Computed values

compound  method  remark  energy barrier for adatom hops across the upper terrace [eV]  activation energy for adatom hopping along the foot of the step [eV]  barrier for adatom descent by rolling over the step edge, from the upper-edge site [eV]  Schwoebel barrier for hopping over the step edge (descent saddle less terrace saddle) [eV]  step-descent barrier by exchange, from the upper step edge [eV]  ES barrier for descent by exchange, E_saddle(step) − E_saddle(terrace) [eV]
single nickel adatom at the B-type step edge, with its triangular microfacet, on rhodium (111)  DFT-PBEsol  the same calculation in r2SCAN+rVV10 missed its lab check on barriers  0.174  0.554  0.585  0.443  0.508  0.366
isolated Ru adatom at the B-type step of Ru(0001), triangular microfacet, with every third step-edge site occupied by Ta  RPBE  the same calculation in r2SCAN+rVV10 missed its lab check on barriers; the added element's arrangement is assumed  0.717  0.668  0.827  0.053  0.652  -0.122
stepped Au(100) surface with a single Pt adatom at a close-packed step  RPBE  the same calculation in r2SCAN+rVV10 missed its lab check on barriers; the adatom is metastable, as it's lower once it enters or rearranges the surface  1.036  0.576  1.211  0.092  0.230  -0.889
single Ti atom adsorbed at an A-type, square-microfaceted step of Hf(0001)  RPBE  the same calculation in r2SCAN+rVV10 missed its lab check on barriers; the slab's magnetism may be an artefact  0.100  0.470  1.321  1.222  0.769  0.669
a single Rh adatom at a close-packed step of Nb(110)  r2SCAN+rVV10  this method missed its lab check on barriers; the program warned about an electronic state; the slab's magnetism may be an artefact  0.466  0.459  1.355  0.990  0.521  0.155